Computed values

r2SCAN+rVV10 predicts that P63/mmc Ti(10-11) on F-43m CdS(110) (remark: this method failed a lab check: work of separation) has a work per unit area to separate the interface into two free surfaces of 2.69 J/m^2.
r2SCAN+rVV10 with HSE06 band edges predicts that Pm-3m Cu3Au(100) on P-3c1 Mg4Ta2O9(0001), fit 2 (remark: this method failed a lab check: a barrier's change between two metals on one substrate) has an electron barrier height of 1.98 eV and a hole barrier height of 3.91 eV.
r2SCAN+rVV10 predicts that P63/mmc Zr(10-10) on I41/amd YVO4(110) has a minimum interfacial distance of 2.07 Å and an interface dipole of -1.03 eV.
r2SCAN+rVV10 with HSE06 band edges gives SrCaGe (100) deposited on rhombohedral alumina (011̄2), fit 2 a valence-band edge of SrCaGe above that of Al₂O₃ of 4.46 eV and a conduction-band edge of SrCaGe above that of Al₂O₃ of -2.88 eV.